DFT results

Compound, Space group, System, Theory, Remark, κ_lat at 300 K with defect-induced IFC changes alone (defect mass set to zero) [W/(m K)]
rutile SnO2, "P4_2/mnm, no. 136", "copper interstitial (Cu_i), charge +2, 1 unpaired electron, no free-carrier scattering, 1e20 defects/cm³, averaged over directions", PBEsol (partly with r2SCAN force constants) + T-matrix and Boltzmann transport, the same calculation in r2SCAN missed its lab check on dopants that give free carriers; the defect's scattering is probably a little low; leaves out scattering by the defect's spin or reorientation, 24.7